Computed values

Within r2SCAN+U+rVV10 shifted to the HSE06 gap, CrHCl4 [C2/c] is found to have a direct absorption edge (α = 1 μm⁻¹) of 4.12 eV, a theoretical absorption onset relative to the band gap of 0.02 eV, a direct absorption edge (α = 10 μm⁻¹) of 4.61 eV, a direct absorption coefficient at 589 nm of 0.00 per μm and an ideal PCE at 0.5 μm absorber thickness (direct transitions only) of 0.0 %. PuSr2Rb3O6 [C2/m] was studied in r2SCAN shifted to the HSE06 gap, where its direct absorption edge (α = 1 μm⁻¹) equals 3.87 eV, its theoretical absorption onset relative to the band gap equals 0.77 eV, its direct absorption edge (α = 10 μm⁻¹) equals 5.18 eV, its direct absorption coefficient at 589 nm equals 0.00 per μm and its ideal PCE at 0.5 μm absorber thickness (direct transitions only) equals 0.3 %. Tl2KI3 [Immm] was studied in r2SCAN+rVV10 shifted to the HSE06 gap, where its direct absorption edge (α = 1 μm⁻¹) equals 3.39 eV, its theoretical absorption onset relative to the band gap equals 0.10 eV, its direct absorption edge (α = 10 μm⁻¹) equals 3.80 eV, its direct absorption coefficient at 589 nm equals 0.00 per μm and its ideal PCE at 0.5 μm absorber thickness (direct transitions only) equals 1.7 %. Within r2SCAN+U shifted to the HSE06 gap, SrMnF4 [Cmcm] is found to have a direct absorption edge (α = 1 μm⁻¹) of 6.27 eV, a theoretical absorption onset relative to the band gap of 1.77 eV, a direct absorption edge (α = 10 μm⁻¹) of 7.14 eV, a direct absorption coefficient at 589 nm of 0.00 per μm and an ideal PCE at 0.5 μm absorber thickness (direct transitions only) of 0.0 %.